DFT results

* TaNbMoP3 (P3m1), N_P defect (next to 3 Nb and 3 Ta), substituted fraction x = 1/12: GGA-PBEsol substitution energy 1.1 eV